NbWMoS6 (niobium tungsten molybdenum sulfide) (Cm, no. 8), two-dimensional structure, 2 layers; PBE+D3(BJ); workfunction 5.88 eV
PbHCl (P6_3/mmc, no. 194), neutral Cl monovacancy, 24-atom cell, from the pure elements; SevenNet-0 (machine-learned potential); ΔEf 2.45 eV
CaBe2Ge2 (P4/nmm); GGA-PBE; near-Fermi-level density of states (DOS, window half-width ≈ 0.2 eV) 0.161 states/eV per atom
rutile magnesium difluoride, (110) face, 9.8 Å film; r2SCAN+D4; ionization potential (IP) 9.21 eV
HfNiGeSi (P2_1/m, no. 11), (010) face, 7.3 Å film; DFT-LDA; workfunction 4.43 eV
Mg2CdZn3O6 (magnesium cadmium zinc oxide) (P31m, no. 157), (10-10) face, 14.9 Å film; HSE06@PBE; electron affinity χ 4.04 eV
rock-salt NaCl (Fm-3m), (110) surface, 8.1 Å film; PET-MAD-S 1.6 (machine-learned potential); surface energy 0.39 J/m2; vs experiment: NaCl (Fm-3m): surface energy 0.3 J/m² (experimental)
Ni3Zn2Al intermetallic (P4/mmm, no. 123); MACE-MPA-0 (machine-learned potential); V/N 12.1 Å3/atom
WSSe, neutral Se-on-S antisite defect in a sheet, under -1% of biaxial strain in its plane, 36-atom cell; HSE06@PBE; computed largest spacing between adjacent energy levels near the Fermi level 2.265 eV; computed HOMO-LUMO gap 2.265 eV
Mo3S4Te2 (Cm, no. 8), two-dimensional structure, 2 layers; PBE+D3(BJ) (remark: doubtful); electron affinity χ 3.37 eV
Al7P6As (Cm, no. 8), neutral Al monovacancy (site 3 of 7), 42-atom cell; HSE; computed largest spacing between adjacent energy levels near the Fermi level 1.043 eV; computed HOMO-LUMO gap 0.460 eV; maximum atom-resolved spin moment 0.278 μB
MgZnO2 (magnesium zinc oxide) (Pmmn, no. 59), N-for-O substitution (next to 2 Mg and 4 Zn), under -2% of biaxial strain in the (010) plane, 1 in 16; SevenNet-l3i5+D3(BJ) (machine-learned potential); ΔE_sub 4.07 eV
Sn2Ge2SeTe3 (Cm, no. 8), (010) face, 6.5 Å film; GGA-PBE; ionization potential (IP) 4.79 eV
Ta2ReMoS8 (Cm); DFT-LDA (remark: doubtful: it includes the strain energy of another functional's geometry); mixing energy relative to TaMoS4 and TaReS4 in the Pm structure -10.65 meV per atom
Sc2H3P3O9 (P63/m), neutral H vacancy, 34-atom cell; GGA-PBE; total spin moment ms of the cell 1 μB; maximum atom-resolved spin moment 0.098 μB
CrFeTe2 (chromium iron telluride) (Imm2, no. 44); AM05; near-Fermi-level density of states (DOS, window half-width ≈ 0.2 eV) 0.854 states/eV per atom; spin polarization near EF -30.31 %; maximum atom-resolved spin moment 3.604 μB
CdZn2S3 (cadmium zinc sulfide) (I-4m2, no. 119), (100) face, 5.9 Å film; DFT-LDA; surface energy 0.74 J/m2
Al4Ga2Te3Se3, two-dimensional structure; PBEsol+D3(BJ) (remark: doubtful); electron affinity χ 3.63 eV
HfZrSe2Te2 (P2/m, no. 10); r2SCAN+D3(BJ); average spacing between adjacent layers 6.572 Å
YScInN3 (yttrium scandium indium nitride) (P3m1, no. 156); PET-OMAD-S (machine-learned potential); V/N 12.6 Å3/atom
Cd2SSe (P3m1, no. 156); HSE06+D3(BJ); computed band gap 1.67 eV
Ga3NO3 (R-3m, no. 166), neutral Ga monovacancy (next to 6 O), 28-atom cell; PBE+D3(BJ) (remark: doubtful); total spin moment ms of the cell 0.250 μB; maximum atom-resolved spin moment 0.038 μB
CaCd2As2 (calcium cadmium arsenide) (P-3m1, no. 164), (11-20) face, 8.9 Å film; PBE+D3 (remark: doubtful: it includes the strain energy of another functional's geometry); surface energy 0.84 J/m2
InAl2Sb2As (P3m1, no. 156), S-for-Sb substitution (next to 4 Al), 1 in 8; GGA-PBEsol (remark: doubtful); total spin moment ms of the cell 0.185 μB; maximum atom-resolved spin moment 0.009 μB